Crystal  Space group  System  Theory  N(E) within ~0.4 eV of E_F [states/eV per atom]
Mg2YPt9  P4/mmm, #123  Ag on the Mg site, on 1 of 4 sublattice sites  OFR2  0.806
yttrium hexaboride  Pm-3m, #221  Ba on the Y site, on 1 of 4 sublattice sites  rev-vdW-DF2  0.114
Hf2GaC  R3m, #160  Sn on the Ga site, on 1 of 7 sublattice sites  optB88-vdW  0.331
HfTa5Mo6  Immm  -  DFT-r2SCAN  0.893
ZrTa4  I4/m  Sc substituting for Ta, 1 in 20  DFT-HSE06  1.023
Hf5C4N  C2/m  -  DFT-r2SCAN  0.140
Sn3Ge2  Cm, #8  In on the Ge site (next to 3 Ge and 1 Sn), on 1 of 12 sublattice sites  DFT (LDA)  0.158
PtNi3Ge2  P4mm, #99  Ga on the Ge site (next to 5 Ni and 4 Pt), doped with 25% gallium  HISS  0.156